Calculated properties

ZrSi2 (Cmcm), interstitial C, another low site, C next to 3 Si and 2 Zr, 1.83 Å from the nearest ideal Si site | r2SCAN (remark: rough, from a coarse k-mesh) | V_rel: 11.8 Å3
θ-aluminum oxide, Si–vacancy defect pair (Si_Al–V_O), charge 0, spin 1/2, on the Al site with 4 O at a mean 1.77 Å and the O site with 3 Al at a mean 1.79 Å, about C1 symmetry, nucleus: Si with 3 O at 1.70 to 1.75 Å and 1 Al at 2.45 Å, part of the defect, 3.27 Å from the atom with the most spin | r²SCAN on HSE06 geometries | spin-up minus spin-down electron count in the atom's Voronoi cell: 0.153 electrons
scandium mononitride (Fm3̄m), under uniaxial tension along [110], all other stress components relaxed | r2SCAN (remark: past the first instability in r2SCAN) | volumetric strain at a tensile strain of 7.5%: 5.0 % | volumetric strain at a tensile strain of 10%: 6.7 % | volumetric strain at a tensile strain of 12.5%: 8.6 % | volumetric strain at a tensile strain of 15%: 10.5 % | volumetric strain at a tensile strain of 17.5%: 12.5 % | volumetric strain at a tensile strain of 20%: 14.7 %
zinc(II) oxide, Al substitutional on Zn, net charge +1 e | r²SCAN + T-matrix (remark: not checked against measurements; the defect's scattering is probably a little low; a charged defect's resonance can depend on the cell's size) | ν_res, lowest resonant scattering frequency of phonons, sharp or broad, from phase shifts: 5.3 THz
amorphous In-Zn oxide (In:Zn = 5:1), O atom (bonded to 4 In; 2.67 Å from the defect) at an O vacancy (charge 0; the missing O was bonded to 4 In; nearest metals In at 1.9 Å, In at 1.9 Å, In at 2.3 Å, In at 2.4 Å and In at 3.8 Å) | HSE06 on r²SCAN geometries (remark: such values missed their lab check; a learned potential made the glass; it may ionize in a larger cell) | ¹⁷O quadrupolar coupling constant C_Q: -2.41 MHz
Ni(111) with a single adatom, reaction NiCl2* + PMe3(g) → NiCl2(PMe3)* at the added Ni atom (originally bonded to 3 Ni), A = 1.30 nm² per surface cell | r²SCAN+rVV10 (remark: not checked against measurements; a state may be metastable) | reaction energy for uptake of the ligand: -1.94 eV
gaseous Si(CF3)2, name: bis(trifluoromethyl)silicon | binary-encounter-Bethe (BEB) theory on G0W0 levels//ωB97X-D3(BJ) (remark: not checked against measurements) | electron energy at which the ionization cross section peaks: 106 eV
ZnO:Tl (P6₃mc) with [Tl] = 5.9×10²⁰ cm⁻³ (1.39% of Zn sites), neutral dopants in a periodic supercell, undoped r2SCAN lattice parameters, without SOC | TASK on r²SCAN geometries (remark: not checked against measurements; its carriers are neither clearly free nor bound) | mean energy of the minority-spin Tl s level in the conduction band (above the valence band edge): 2.22 eV | bottom of the minority-spin Tl s level in the conduction band (above the valence band edge): 2.14 eV | top of the minority-spin Tl s level in the conduction band (above the valence band edge): 2.31 eV | filling of the minority-spin Tl s level in the conduction band: 0.0 % | share on Tl of the minority-spin Tl s level in the conduction band: 31 %